According to r²SCAN+U, Al1 Mn1 O4 in I4<sub>1</sub>md has a Mn 3d partial density of states at the Fermi level per eV per Mn atom of 0.17, an Al 3p partial density of states at the Fermi level per eV per Al atom of 0.007 and an O 2p partial density of states at the Fermi level per eV per O atom of 0.42.

According to r²SCAN, alpha-hafnium diantimonide has a Hf 5d partial density of states at the Fermi level per eV per Hf atom of 0.21, a Sb 5s partial density of states at the Fermi level per eV per Sb atom of 0.011 and a Sb 5p partial density of states at the Fermi level per eV per Sb atom of 0.12.

According to r²SCAN, Mn1 Pt9 Ta2 in P4/mmm has a Ta 5d partial density of states at the Fermi level per eV per Ta atom of 0.18, a Mn 3d partial density of states at the Fermi level per eV per Mn atom of 0.011 and a Pt 5d partial density of states at the Fermi level per eV per Pt atom of 0.046.

At the r²SCAN level, Mn2 Pt9 Ru1 in P4/mmm shows a Mn 3d partial density of states at the Fermi level per eV per Mn atom of 0.11, a Ru 4d partial density of states at the Fermi level per eV per Ru atom of 0.84 and a Pt 5d partial density of states at the Fermi level per eV per Pt atom of 0.71.

At the r²SCAN+rVV10 level, Ag2 S1 Sn1 Te3 Zn1 in Cm shows an Ag 4d partial density of states at the Fermi level per eV per Ag atom of 0.003, a Zn 3d partial density of states at the Fermi level per eV per Zn atom of 0.00, a Sn 5s partial density of states at the Fermi level per eV per Sn atom of 0.001, a Sn 5p partial density of states at the Fermi level per eV per Sn atom of 0.00, a Te 5s partial density of states at the Fermi level per eV per Te atom of 0.00 and a Te 5p partial density of states at the Fermi level per eV per Te atom of 0.012.

According to r²SCAN, Mg1 Ru2 Y2 in C2/c has an Y 4d partial density of states at the Fermi level per eV per Y atom of 0.50 and a Ru 4d partial density of states at the Fermi level per eV per Ru atom of 0.82.

At the r²SCAN+rVV10 level, Cr1 Cu1 Na1 Te3 in P2<sub>1</sub>/m shows a Cu 3d partial density of states at the Fermi level per eV per Cu atom of 0.23, a Cr 3d partial density of states at the Fermi level per eV per Cr atom of 0.19, a Te 5s partial density of states at the Fermi level per eV per Te atom of 0.006 and a Te 5p partial density of states at the Fermi level per eV per Te atom of 0.40.

According to r²SCAN+U+rVV10, Cl7 Cu2 K1 Rb2 in I4/mmm has a Cu 3d partial density of states at the Fermi level per eV per Cu atom of 0.38 and a Cl 3p partial density of states at the Fermi level per eV per Cl atom of 0.13.